When Cu3SeS2 (P-3m1, No. 164) is calculated with G0W0@r2SCAN, the G0W0 electron lifetime at 2 eV is 8.0 fs, the mean free path for inelastic scattering of 2 eV electrons at the G0W0 level is 1.4 nm, the mean free path for inelastic scattering of 5 eV electrons at the G0W0 level is 1.4 nm, the hot-hole lifetime at 2 eV (G0W0) is 2.2 fs and the hole IMFP at 2 eV (G0W0) is 0.2 nm.
When IrPt2Se4 (R-3m, No. 166) (start: r²SCAN) is calculated with G0W0@r2SCAN, the G0W0 electron lifetime at 2 eV is 6.8 fs, the mean free path for inelastic scattering of 2 eV electrons at the G0W0 level is 2.2 nm, the hot-hole lifetime at 2 eV (G0W0) is 4.3 fs, the hole IMFP at 2 eV (G0W0) is 1.0 nm and the mean free path for inelastic scattering of 5 eV electrons at the G0W0 level is 1.0 nm.